formula  symmetry  case  functional  remark  result
Al₇BN₈  Cm, no. 8  Asᵢ, alloy with ordered site occupancies  HSE  a lower state may be missing; a charge may not be stable; the host's gap may be too narrow; this method missed its lab check  (+/0) thermodynamic transition level above the valence band edge 2.95 eV; (+/0) thermodynamic transition level below the conduction band edge 2.10 eV; (0/−) thermodynamic transition level above the valence band edge 3.10 eV; (0/−) thermodynamic transition level below the conduction band edge 1.96 eV
low-density a-InGaZnO₄ model with ρ = 4.75 g·cm⁻³  -  Zn atom (bonded to 4 O at 1.89 to 2.21 Å), defect-free, melt-quenched sample 1  r²SCAN  such values missed their lab check; a learned potential made the glass; the sign means little, as η is near 1  C_Q(⁶⁷Zn) 27.7 MHz; asymmetry parameter η of the electric field gradient tensor 0.94
V_O near the a-SiO₂/a-InGaZnO₄ interface  -  3.1 Å into the amorphous InGaZnO4 from interface 2, total charge 0, reaction: the O vacancy + H2 → 2 H on its cations  HISS  one path at one site in one model; an end point may not be fully relaxed; the path dips below its start; the path dips below its end; the reactants have a lower arrangement; not checked against measurements  reaction energy, ΔE -1.18 eV
Si dangling bond (backed by three N) with added H near the interface of SiO2 on Si3N4 (model 2)  -  2.4 Å into the a-Si₃N₄ from interface 2  HISS  one site in one model; a lower structure may be missing; not checked against measurements  energy required to remove the H atom to a free neutral atom at fixed defect charge 0 4.14 eV; binding energy of H relative to a free H atom (positive if bound), Fermi level at the VBM of amorphous Si₃N₄ 2.61 eV; binding energy of H relative to a free H atom (positive if bound), Fermi level at midgap of amorphous Si₃N₄ 4.14 eV; binding energy of H relative to a free H atom (positive if bound), Fermi level at the CBM of amorphous Si₃N₄ 2.04 eV
SiHF₂* → SiF₂* + H* step on the Si-terminated RhSi(011) slab (MnP prototype, axes b < a < c)  -  -  harmonic transition-state theory on optB88-vdW//rev-vdW-DF2  the same calculation in rev-vdW-DF2 missed its lab check on barriers  lg(k_fwd/s⁻¹) at 200 °C 10.8; lg(k_fwd/s⁻¹) at 300 °C 11.2; lg(k_fwd/s⁻¹) at 400 °C 11.6; log₁₀(k_−1/s⁻¹), reverse step, per site with θ = 1 for each reacting adsorbate, T = 300 °C 8.9
ZrO₂ (polar orthorhombic Pca2₁) doped with Mg on 3.12% of the cation sublattice and charge-balanced by vacancies on 1.56% of O sites  -  (001)-oriented film, ε = -1% (biaxial), one Zr₃₁MgO₆₃ special quasirandom structure, monodomain, x1 along the long cell axis, x3 along P referenced to fluorite  LDA  not checked against measurements  elastic stiffness C11 409 GPa; elastic stiffness C22 388 GPa; elastic stiffness C33 393 GPa; elastic stiffness C23 142 GPa; elastic stiffness C13 138 GPa; elastic stiffness C12 184 GPa
R3m-phase InGaZnO₄ doped on the Zn site at Lu/(Lu + Zn) = 25 at.% (3.1×10²¹ Lu atoms/cm³)  -  non-SOC calculation, crystal with distinct Ga and Zn layers, ordered array of charge-neutral dopants, undoped lattice constants from r2SCAN  HSE06 on r²SCAN geometries  not checked against measurements  Fermi energy measured from the bottom of the conduction band 2.074 eV
free pair of neutral cobalt and copper atoms  -  lowest unrestricted SCF solution located  scalar-relativistic r²SCAN  -  net unpaired electron count at an internuclear distance of 0.6 Å 2; net unpaired electron count at an internuclear distance of 0.7 Å 2; net unpaired electron count at an internuclear distance of 0.9 Å 4; net unpaired electron count at an internuclear distance of 1.2 Å 0.00; net unpaired electron count at an internuclear distance of 1.3 Å 2; net unpaired electron count at an internuclear distance of 1.4 Å 2